Crystal & Symmetry & Case & Functional & Remark & Magnetic moment per atom [Bohr magnetons per atom] & expt. \\
\hline
CoAl2 & - & (001) film, about 8 Å thick, with Ti for the outermost Al & GGA-PBE & - & 0.66 & - \\
CrSiTe3 & R-3 & sheet, 2 layers & HSE06 & - & 0.60 & - \\
β-Co & - & - & GGA-PBEsol & - & 1.61 & saturation moment per atom = 1.75 μB (fcc, 0 K) \\
Ir2Co3 & Immm & (001) surface, 12.9 Å film & BLYP & - & 1.12 & - \\
CdCl2-type NiCl2 & - & sheet, 1 layer & r2SCAN0 & - & 0.67 & - \\
IrPt & - & (010) film, about 8 Å thick, with Co for the outermost Ir & GGA-PBEsol & - & 0.62 & - \\
L12 Fe3Ge & - & (111) surface plane, 4.1 Å film & GGA-PBEsol & - & 1.70 & - \\
L21 VMn2Si & - & (110) surface plane, 7.9 Å film & GGA-PBEsol & doubtful & 0.44 & - \\